Simulation summary

With HISS, we obtain for a (11-20)-oriented SrCaNCl surface (R3m) (slab thickness = 11.2 Å) a CBM depth below vacuum of 1.25 eV.